Within ωB97M-V//ωB97X-D3(BJ), the gas-phase dissociation MnCp(CO)2(PF3)⁻ → Mn(CO)2(PF3)⁻ + Cp (remark: not checked against measurements; the double hybrid and the other functionals disagree; a ground state's spin is unsure; spin-contaminated) is found to have a fragmentation energy at 0 K of 3.70 eV.

Within ωB97M-V//ωB97X-D3(BJ), the gas-phase dissociation Cr(CO)4(CNMe)⁻ → Cr(CO)4 + CNMe⁻ (as loosely held pieces) (CNMe: methyl isocyanide) (remark: not checked against measurements) is found to have a fragmentation energy at 0 K of 3.30 eV.

Within ωB97M-V//ωB97X-D3(BJ), the unimolecular decomposition GaCl₂(NiPr₂)⁻ → Cl⁻ + GaCl(NiPr₂) in vacuum (remark: not checked against measurements) is found to have a fragmentation energy at 0 K of 1.93 eV.

Within ωB97M-V//ωB97X-D3(BJ), the gas-phase dissociation Pt(OH)(hfac)⁺ → Pt(hfac)⁺ + OH (hfac: hexafluoroacetylacetonato) (remark: not checked against measurements) is found to have a fragmentation energy at 0 K of 2.77 eV.

Within ωB97M-V//ωB97X-D3(BJ), the gas-phase dissociation MgCp(SiH3)⁺ → Mg(SiH3)⁺ + Cp (remark: not checked against measurements) is found to have a fragmentation energy at 0 K of 1.74 eV.

the gas-phase dissociation Pd(NH2)(acac)⁻ → Pd(NH2)⁻ + acac (acac: acetylacetonato) was studied in ωB97M-V//ωB97X-D3(BJ) (remark: not checked against measurements), where its fragmentation energy at 0 K equals 3.37 eV.

the gas-phase dissociation GeCl3(hfac)⁺ → GeCl3 + hfac⁺ (rearranged) (hfac: hexafluoroacetylacetonato) was studied in ωB97M-V//ωB97X-D3(BJ) (remark: not checked against measurements), where its fragmentation energy at 0 K equals 3.11 eV.

Within ωB97M-V//ωB97X-D3(BJ), the gas-phase dissociation HfEt(NMe2)3⁺ (rearranged) → HfEt(NMe2)2 + NMe2⁺ (rearranged) (remark: not checked against measurements) is found to have a fragmentation energy at 0 K of 2.88 eV.